Computed values

r2SCAN+rVV10 run on P63/mmc BaAgP(10-10) with a F-43m InP(110) overlayer finished: work of separation = 0.634 J/m^2, shortest interatomic distance across the interface = 2.37 Å, potential step due to the interface dipole = 0.790 eV
r2SCAN+rVV10 run on Fm-3m Pd(111) on P4/mcc NbTe4(100), fit 3 finished: work of separation = 1.67 J/m^2, shortest interatomic distance across the interface = 2.49 Å, ΔΦ (Pd relative to NbTe4) = 0.552 eV
r2SCAN+rVV10 run on Im-3m V(110) with a Fd-3m YNi2(110) overlayer finished: work of separation = 4.26 J/m^2, shortest interatomic distance across the interface = 2.18 Å, ΔΦ (YNi2 relative to V) = -0.953 eV
r2SCAN+rVV10 with HSE06 band edges run on BN/SnS van der Waals heterostructure finished: conduction band offset (BN relative to SnS) = 1.80 eV
r2SCAN+rVV10 run on Fm-3m TiC(100) on Fm-3m LaP(100) (remark: this method failed a lab check: work of separation) finished: work of separation = 1.26 J/m^2
r2SCAN+rVV10 with HSE06 band edges run on R-3m Sr3V2O8(0001) covered by F-43m AlAs(110) finished: valence band offset (AlAs relative to Sr3V2O8) = 2.80 eV, conduction band offset (AlAs relative to Sr3V2O8) = -0.452 eV
r²SCAN run on V3Bi on top of a-HfSiO4 (remark: a learned potential made the glass; this method failed a lab check: effective work function on HfO₂) finished: WF_eff = 4.23 eV
r2SCAN+rVV10 run on F-43m GaN(110) with a Cmcm Y3Ge4(001) overlayer finished: shortest interatomic distance across the interface = 1.95 Å, potential step due to the interface dipole = -0.780 eV
r2SCAN+rVV10 run on R-3c ScBO3(10-14) with a Pm-3m TmAu(100) overlayer, coincidence cell 2 finished: shortest interatomic distance across the interface = 2.17 Å, potential step due to the interface dipole = 0.745 eV
r2SCAN with HSE06 band edges run on Ga3Pt on top of a-SiO2 (remark: a learned potential made the glass; doubtful) finished: Schottky barrier to the valence band = 4.91 eV
r²SCAN run on Lu2 Se1 [No. 194] finished: work of adhesion at the interface with Mg(0001) calculated with the r2SCAN functional = 1.51 J/m^2, r2SCAN interface energy with Mg(0001) = 0.31 J/m^2, r2SCAN wetting ratio with Mg(0001) = 1.24
r2SCAN+rVV10 run on Fm-3m TiN(100) with an Immm Ti3B4(001) overlayer finished: work of separation = 1.93 J/m^2, shortest interatomic distance across the interface = 2.19 Å, ΔΦ (Ti3B4 relative to TiN) = 1.01 eV
r²SCAN run on Cu1 S1 Sc1 Se1 [No. 12] finished: heat of formation = -1.39 eV atom⁻¹
G₀W₀@r2SCAN run on magnesium orthotellurate [No. 148] finished: quasi-particle gap from single-shot GW = 6.34 eV
r²SCAN run on Os/InP(110) Schottky contact finished: γ_int = 1.33 J/m^2
r2SCAN+rVV10 run on P-3m1 Ho2O2Se(01-11) on Im-3 CoSb3(110) finished: shortest interatomic distance across the interface = 1.81 Å